Calculated properties

1. CTeO5 in P-1: r2SCAN+rVV10 V/N 14.5 Å³ per atom